DFT results

| compound | symmetry | system | method | remark | result |
|---|---|---|---|---|---|
| H2O(ads) on Ru(0001) | - | - | r2SCAN+rVV10//rev-vdW-DF2 | the same calculation in rev-vdW-DF2 missed its lab check on binding energies | Gibbs free energy change on adsorption (harmonic) at 200 °C and 10 Pa 0.31 eV; Gibbs free energy change on adsorption (harmonic) at 300 °C and 10 Pa 0.51 eV; Gibbs free energy change on adsorption (harmonic) at 400 °C and 10 Pa 0.72 eV |
| gas-phase electron-impact dissociative ionization AlBr3(C2H4) + e⁻ → C2H4⁺ + AlBr3 + 2e⁻ | - | - | B2GP-PLYP-D3(BJ)//ωB97X-D3(BJ) | not checked against measurements | thermochemical threshold at 0 K 10.78 eV |
| clean Ru(0001) compared with amorphous HfO2 with an OH density of 6.7 nm⁻² | - | initial uptake of tricarbonyl(trimethylenemethane)ruthenium after the inhibitor acetic acid (100 Pa; a layer with a one-molecule gap in each cell wherever it stays), at 10 Pa precursor | transition-state theory on optB88-vdW//r2SCAN+rVV10 (no better than guessing on published processes) | r2SCAN+rVV10 missed its lab check on sticking probabilities; first steps on ideal surfaces, not a film's selectivity; one patch of a glass that a learned potential made; the limits are for a further step that takes 1 s or no time; this approach missed its lab check on selectivity; uptake on HfO2 may be too high; uptake on Ru(0001) is rough | minimum log10 ratio of the uptake rate on Ru(0001) to that on HfO2 at 150 °C -10.0; minimum log10 ratio of the uptake rate on Ru(0001) to that on HfO2 at 250 °C -8.0; maximum log10 ratio of uptake rates, Ru(0001) over HfO2, at 150 °C (upper bound) -7.9; maximum log10 ratio of uptake rates, Ru(0001) over HfO2, at 250 °C (upper bound) -6.6 |
| gaseous TaF4(NHMe)⁺ | - | doublet, cation of: tetrafluoro(methylamido)tantalum | ωB97X-D3(BJ) | - | central atom–ligand distance d(Ta–F) 1.830 Å; distance between the tantalum and nitrogen atoms 2.255 Å; smallest ∠(F–Ta–F) 97 deg; largest ∠F–Ta–F 120 deg; smallest F–Ta–N bond angle 81 deg; maximum F–Ta–N valence angle 178 deg |
| a free-standing (011) film of 8 cation layers cut from polar orthorhombic (Pca21) ZrO2 | - | polar axis c, at +3% biaxial strain, with 1 × (OH⁻ added on the positive face and H⁺ added on the negative face) per 40 Å² cell | r2SCAN+rVV10 | not checked against measurements | E_bulk(parent crystal, same strain) − E_bulk(monoclinic P21/c, unstrained) 96.5 meV per cation |
| monoclinic HfO2 | P21/c | H on O's site, threefold O site, charge +1 | HSE06 | - | nearest-neighbor H–O distance 2.42 Å; k_stretch(H–O) for the nearest O 2.1 eV/Å²; H–O distance to the 2nd nearest O atom 2.46 Å; radial H–O force constant k_r (2nd closest neighbouring O atom) 2.1 eV/Å² |
| gas-phase ion-pair formation e⁻ + InH3(py) → InH2(py)⁺ + H⁻ + e⁻ | - | py: pyridine | CCSD(T)//ωB97X-D3(BJ) | not checked against measurements | thermochemical threshold at 0 K 7.63 eV |
| C | Fd-3m | O on C's site, charge +1, spin 1/2, about C3v symmetry, nucleus: C with 3 C at 1.48 Å, with the most spin | r2SCAN on HSE06 geometries | in a test radical the isotropic part was over 25% off the all-electron value | ¹³C Fermi contact term a 195 MHz; anisotropic ¹³C HFC A_aniso (A∥ = A_iso + 2A_aniso) 80.8 MHz |
| Mo(NtBu)2(NMe2)2 adsorbed on Mo(110), with half a layer of O in threefold hollows (2×1) | - | adsorbed without dissociation, 0.55/nm² | vdW-DF2 | - | shortest Mo-O bond length between adsorbate and surface 2.34 Å |
| beta-gallium oxide | C2/m, No. 12 | As substitutional on Ga (As_Ga), 1×10²⁰ defects per cm³ on octahedral gallium sites, each of charge +2, ignoring scattering by free electrons and holes, mean over crystal directions | r2SCAN + T-matrix and Boltzmann transport | this method missed its lab check on dopants that give free carriers; the defect's scattering is probably a little low; probably a little high, from the phonon mesh | drop in κ_lat at T = 300 K 7.9 %; additional thermal resistivity at 300 K 4.6 m K/kW |
| HF2⁻-mediated Si–N bond breaking in the SiF3-NHSiH3 cluster model of silicon nitride in water | - | no further explicit waters, etchant at 1 mol/L, associative path | r2SCAN-D4/SMD//B3LYP-D4 | this method missed its lab check; no saddle was found, so a constrained structure stands in for it; with so few waters the separated reactants lie too high, so the etchant seems too reactive | G(TS3, Si-N breaking) − ΣG(isolated reactants) at 25 °C -71.6 kJ/mol |
| InGaZnO4 in the amorphous state | - | O atom (of a hydroxyl; neighbours Zn at 2.04 Å (which has 4 O), In at 2.29 Å (6 O), In at 2.45 Å (6 O); H at 0.986 Å; 0.99 Å from the defect) at interstitial H (charge -1; as a hydroxyl; nearest metals Zn at 2.4 Å, Ga at 2.7 Å, In at 2.8 Å, In at 2.9 Å and Zn at 3.3 Å) | r2SCAN | such values missed their lab check; a learned potential made the glass; metals trap two of the electrons, and in HSE06 such forms are almost never as stable as charge +1; includes a lasting rearrangement of the glass; the sign means little, as η is near 1 | C_Q (e²qQ/h) of ¹⁷O 4.57 MHz; quadrupolar asymmetry 0.92 |
| polar orthorhombic (Pca21) Hf0.5Zr0.5O2 with Ti on 6.25% of the cation sites | - | uniform cation-plane-crossing switching path through Pbcm (oxygen crosses), (001) film, ε_biax = -3%, one quasirandom Hf15Zr15Ti2O64 cell | r2SCAN | not checked against measurements | activation barrier for ferroelectric switching 106.3 meV per formula unit; energy difference between the reversed and initial states at fixed dopant positions 0.6 meV per formula unit; spontaneous polarisation along c, taken as half the switched charge 65.2 μC/cm2 |
| pseudomorphic Al on bare WC(0001), ending in W | - | - | RPBE | the same calculation in r2SCAN+rVV10 missed its lab check on wetting | formation energy per atom of monolayer 1 relative to the unstrained bulk metal (negative = wetting) -0.68 eV; incremental formation energy per atom of layer 2 vs. unstrained bulk metal -0.28 eV; incremental formation energy per atom of layer 3 vs. unstrained bulk metal -0.02 eV; excess surface energy of the monolayer-covered substrate over the bare substrate, bulk-metal reference -1.48 J/m²; adsorption energy per atom of the first monolayer, free-atom reference (positive = exothermic) 3.83 eV |
| V_O + 2 H near the a-SiO2/a-InGaZnO4 interface | - | in the amorphous InGaZnO4, 3.3 Å away from interface 1 | TASK | one site in one model; shallow levels aren't counted; the passivant doesn't stay bonded at the defect; includes a wider rearrangement of the stack | stable charge state at the VBM of amorphous InGaZnO4 4 e; stable charge state at the CBM of amorphous InGaZnO4 2 e |
| solid Ti(C8H11)Br3 (C8H11 has SMILES Cc1cc[c-](C)c1C) | - | 2 formula units per primitive cell of the P-1 molecular crystal | rev-vdW-DF2 | this method missed its lab check on differences between like compounds; probably too high, as the crystal has no thermal expansion or disorder | ΔS_subl (T = 298 K, P = 1 bar) 206 J/(mol K) |
| MoS2 (2H polytype, P63/mmc) containing 7.7×10²⁰ V atoms per cm³ on 4.17% of its Mo lattice sites | - | layered crystal in bulk form, neutral dopant superlattice, r2SCAN+rVV10 cell parameters of the undoped host, SOC excluded | LAK on r2SCAN+rVV10 geometries | the same calculation in HSE06 missed its lab check | rigid-band c-axis hole optical mass of the dopant-free host at the same carrier concentration 1.05 m_0; rigid-band in-plane (⊥ c) optical effective mass of the undoped host at the same hole density 0.781 m_0 |
| amorphous multicomponent oxide with In, Ga and Zn cations in a mole ratio of 5:1:6 | - | O atom (bonded to 2 In and 2 Zn; to 2 In and 1 Zn without the defect; 3.32 Å from the defect) at an O vacancy (charge +2; the missing O was bonded to 1 In and 3 Zn; nearest metals Zn at 1.8 Å, Zn at 2.4 Å, Zn at 2.5 Å, Zn at 2.9 Å and In at 3.2 Å) | HSE06 on r2SCAN geometries | such values missed their lab check; a learned potential made the glass | C_Q (e²qQ/h) of ¹⁷O -2.15 MHz |
| gallium arsenide (GaAs) | - | I substitutional on As (I_As), optimal growth conditions for doping, I at -1.06 eV and As at -0.9 eV on a chemical-potential scale where the pure elements are 0 | r2SCAN with HSE06 band edges | not converged with the cell's size; not checked against measurements | defect formation energy of the +2 charge state for E_F at the valence band edge 0.62 eV; defect formation energy E^f for a mid-gap Fermi level 1.97 eV |
| nitrogen incorporated in place of oxygen in an amorphous oxide of In, Ga and Zn in the atomic ratio 2:1:3 | - | 0 charge state, N coordinated to three In atoms at 2.17, 2.19 and 2.19 Å | r2SCAN | a learned potential made the glass | AIM charge q(N) of that atom -1.15 e |
| dissociation of adsorbed CCHCH2O into adsorbed CCHCHO and H on Co(0001) | - | - | optB88-vdW//rev-vdW-DF2 | the same calculation in rev-vdW-DF2 missed its lab check | activation energy from the adsorbed reactant 0.84 eV |
| amorphous In-Ga-Zn oxide (In:Ga:Zn = 4:2:3) | - | O atom (bonded to 2 In and 1 Ga; 2.70 Å from the defect) at interstitial H (charge -1; as a hydroxyl; nearest metals In at 2.6 Å, In at 2.7 Å, In at 2.8 Å, In at 2.8 Å and Zn at 3.1 Å) | r2SCAN | not checked against measurements; a learned potential made the glass; it may ionize in a larger cell; metals trap two of the electrons, and in HSE06 such forms are almost never as stable as charge +1; includes a lasting rearrangement of the glass; without the cell's charged background, about 0.2 eV higher per unit of positive charge; with the core hole its sign may differ | initial-state O 1s core-level shift (CLS) from the mean O binding energy in the defect-free film -0.37 eV; initial-state O 1s core-level binding energy shift relative to the same atom in the defect-free structure -0.35 eV |
| α-cristobalite SiO2(101) surface with a single-silanol density of 4.9 nm⁻² | - | reaction O-Hf(NEtMe)3* → O-Hf(NEtMe)(NMeCHMe)* + HNEtMe (hydrogen transfer between ligands; following O-H* + Hf(NEtMe)4 → O-Hf(NEtMe)3* + HNEtMe; the grafted Hf is bonded to one O and one OH of the surface), cell cross-section 1.63 nm² parallel to the surface | r2SCAN+rVV10 | not checked against measurements | best-site reaction energy, products separated 2.39 eV |
| an isolated pair of neutral As and Br atoms | - | lowest electronic state found, relative to the separate atoms | scalar-relativistic ωB97M-V | not checked against measurements | E_int at R = 1.2 Å 58.29 eV; E_int at R = 1.3 Å 37.70 eV; E_int at R = 1.4 Å 23.72 eV; E_int at R = 1.5 Å 14.27 eV; E_int at R = 1.6 Å 7.940 eV; E_int at R = 1.8 Å 1.019 eV |